Compound, Symmetry, Case, Method, Atomic volume [A^3/atom]
Pd4AgAuSn2, P4/mmm, (1+1) SL, r²SCAN, 16.8